An interstitial hydrogen atom in monoclinic As2SeS2 (#14) was studied in HSE, where its ε(+1/−1) − E_v equals 1.39 eV and its E_c − ε(+1/−1) equals 0.40 eV. The (20-1) surface of La2AgSn2 (C2/m) (ending in La over Sn, La and Sn) was studied in r²SCAN, where its workfunction equals 2.90 eV. Within r²SCAN+U+rVV10, the (010) surface of C3H9F6N3O2V2 (P2221) (ending in 2 H over HC2 (out of H4C2), half a plane of H, half a plane of N, half a plane of H, 2 N, 3 H (out of H4C2), 2 F, C and 2 F, from the bulk band edges) is found to have an E_vac − E_VBM of 3.99 eV. The (021) surface of InGa7N8 (Cm) (ending in InGa3N4 over N, from the bulk band edges) was studied in HSE, where its electron affinity χ equals 3.21 eV. Substitutional selenium on the phosphorus site neighboring substitutional sulfur on the phosphorus site in zinc-blende InP (#216) was studied in HSE, where its net spin moment at charge +2 equals 0 μ_B. P on Si's site in NaCaSiO3(OH) (P21) was studied in HSE, where its ε(+1/−1) − E_v equals 5.24 eV and its E_c − ε(+1/−1) equals 1.06 eV. the orthorhombic InGaS3(010) surface (#36) (S-terminated, with S and Ga beneath) was studied in r²SCAN+rVV10, where its γ_surf equals 0.14 J/m². the trigonal PdAs2O6(0001) surface (#162) (terminated by a half layer of Pd, with 3 O beneath) was studied in r²SCAN, where its empty surface state depth below E_C equals 1.06 eV and its isotropic part of the surface stress tensor (positive for tension) equals -1.2 N/m. the eta-Ti3NiAl2O(100) surface (Ti-terminated, with 2 Al beneath) was studied in r²SCAN, where its workfunction equals 4.05 eV. A random alloy of LaRu1.5Pt0.5 (Fd-3m) was studied in r²SCAN, where its V/N equals 19.2 A^3/atom. Substitutional potassium on the barium site in triclinic BaAg2SnSeS3 (#1) was studied in HSE, where its ε(0/−1) − E_v equals 0.04 eV and its E_c − ε(0/−1) equals 1.17 eV. Within HSE, substitutional tungsten on the hafnium site neighboring substitutional strontium on the hafnium site in baddeleyite-type HfO2 is found to have an ε(0/−1) − E_v of 3.34 eV, an E_c − ε(0/−1) of 2.35 eV, an ε(−1/−2) − E_v of 4.00 eV, an E_c − ε(−1/−2) of 1.69 eV, an ε(−2/−3) − E_v of 5.54 eV and an E_c − ε(−2/−3) of 0.15 eV.